gaseous SnOCl, name: chlorooxotin by binary-encounter-Bethe (BEB) theory on G0W0 levels//ωB97X-D3(BJ) (remark: not checked against measurements) → energy of the electron-impact ionisation cross-section maximum 68 eV
gaseous SeO2(OH)2, name: dihydroxodioxoselenium by binary-encounter-Bethe (BEB) theory on G0W0 levels//ωB97X-D3(BJ) (remark: not checked against measurements) → energy of the electron-impact ionisation cross-section maximum 94 eV
gaseous Hacac, name: acetylacetone (enol) by binary-encounter-Bethe (BEB) theory on G0W0 levels//ωB97X-D3(BJ) (remark: not checked against measurements) → energy of the electron-impact ionisation cross-section maximum 81 eV
gaseous BF2I, name: difluoroiodoborane by binary-encounter-Bethe (BEB) theory on G0W0 levels//ωB97X-D3(BJ) (remark: not checked against measurements) → energy of the electron-impact ionisation cross-section maximum 76 eV
gaseous C2F3Br, name: bromotrifluoroethylene by binary-encounter-Bethe (BEB) theory on G0W0 levels//ωB97X-D3(BJ) (remark: not checked against measurements) → energy of the electron-impact ionisation cross-section maximum 92 eV
gaseous GeS2, name: germanium disulfide by binary-encounter-Bethe (BEB) theory on G0W0 levels//ωB97X-D3(BJ) (remark: not checked against measurements) → energy of the electron-impact ionisation cross-section maximum 57 eV
gaseous GaMe2(NSi2H6), name: (disilylamido)dimethylgallium by binary-encounter-Bethe (BEB) theory on G0W0 levels//ωB97X-D3(BJ) (remark: not checked against measurements) → energy of the electron-impact ionisation cross-section maximum 68 eV
gaseous GeCl3(hfac), name: trichloro(hexafluoroacetylacetonato)germane by binary-encounter-Bethe (BEB) theory on G0W0 levels//ωB97X-D3(BJ) (remark: not checked against measurements) → energy of the electron-impact ionisation cross-section maximum 92 eV
gaseous SiClI3, name: chlorotriiodosilane by binary-encounter-Bethe (BEB) theory on G0W0 levels//ωB97X-D3(BJ) (remark: not checked against measurements) → energy of the electron-impact ionisation cross-section maximum 56 eV
gaseous SeO2Br2, name: dibromodioxoselenium by binary-encounter-Bethe (BEB) theory on G0W0 levels//ωB97X-D3(BJ) (remark: not checked against measurements) → energy of the electron-impact ionisation cross-section maximum 76 eV
gaseous Si3H8, name: trisilane by binary-encounter-Bethe (BEB) theory on G0W0 levels//ωB97X-D3(BJ) (remark: not checked against measurements) → energy of the electron-impact ionisation cross-section maximum 57 eV
gaseous SiCl3(Me-amd), name: trichloro(N,N'-dimethylacetamidinato)silane by binary-encounter-Bethe (BEB) theory on G0W0 levels//ωB97X-D3(BJ) (remark: not checked against measurements) → energy of the electron-impact ionisation cross-section maximum 71 eV
gaseous SiCpH2, name: (cyclopentadienyl)dihydridosilicon by binary-encounter-Bethe (BEB) theory on G0W0 levels//ωB97X-D3(BJ) (remark: not checked against measurements) → energy of the electron-impact ionisation cross-section maximum 66 eV
gaseous PbOCl, name: chlorooxolead by binary-encounter-Bethe (BEB) theory on G0W0 levels//ωB97X-D3(BJ) (remark: not checked against measurements; too low, as an outer core shell is left out) → energy of the electron-impact ionisation cross-section maximum 68 eV
gaseous SiBr(NMe2)2, name: bromobis(dimethylamido)silicon by binary-encounter-Bethe (BEB) theory on G0W0 levels//ωB97X-D3(BJ) (remark: not checked against measurements) → energy of the electron-impact ionisation cross-section maximum 68 eV
gaseous CH3, name: methyl radical by binary-encounter-Bethe (BEB) theory on G0W0 levels//ωB97X-D3(BJ) (remark: not checked against measurements) → energy of the electron-impact ionisation cross-section maximum 72 eV
gaseous CI, name: iodomethylidyne radical by binary-encounter-Bethe (BEB) theory on G0W0 levels//ωB97X-D3(BJ) (remark: not checked against measurements) → energy of the electron-impact ionisation cross-section maximum 60 eV
gaseous BaO, name: barium monoxide by binary-encounter-Bethe (BEB) theory on G0W0 levels//ωB97X-D3(BJ) (remark: not checked against measurements; too low, as an outer core shell is left out) → energy of the electron-impact ionisation cross-section maximum 50 eV
gaseous SiMe3(NHSiMe3), name: hexamethyldisilazane (HMDS) by binary-encounter-Bethe (BEB) theory on G0W0 levels//ωB97X-D3(BJ) (remark: not checked against measurements) → energy of the electron-impact ionisation cross-section maximum 69 eV
gaseous Te(vinyl), name: vinyltellurium by binary-encounter-Bethe (BEB) theory on G0W0 levels//ωB97X-D3(BJ) (remark: not checked against measurements) → energy of the electron-impact ionisation cross-section maximum 58 eV
gaseous B(vinyl)3, name: trivinylborane by binary-encounter-Bethe (BEB) theory on G0W0 levels//ωB97X-D3(BJ) (remark: not checked against measurements) → energy of the electron-impact ionisation cross-section maximum 70 eV
gaseous BaI, name: barium monoiodide by binary-encounter-Bethe (BEB) theory on G0W0 levels//ωB97X-D3(BJ) (remark: not checked against measurements; too low, as an outer core shell is left out) → energy of the electron-impact ionisation cross-section maximum 36 eV
gaseous PbBr2, name: lead dibromide by binary-encounter-Bethe (BEB) theory on G0W0 levels//ωB97X-D3(BJ) (remark: not checked against measurements; too low, as an outer core shell is left out) → energy of the electron-impact ionisation cross-section maximum 54 eV
gaseous MgF, name: magnesium monofluoride by binary-encounter-Bethe (BEB) theory on G0W0 levels//ωB97X-D3(BJ) (remark: not checked against measurements) → energy of the electron-impact ionisation cross-section maximum 66 eV